We ran PBE0 on cesium bisulfide [I4mm, No. 107] and found that its calculated band gap is 4.7 eV.
We ran PBEsol on AlNiRuHf [F-43m, No. 216] and found that its calculated band gap is 0.0 eV.
When Ti2Pt2GeSi [R3m] is calculated with SCAN, the calculated band gap is 1.1 eV.
We ran HSE06 on RhRuHf2 [Fm-3m, No. 225] and found that its calculated band gap is 0.0 eV.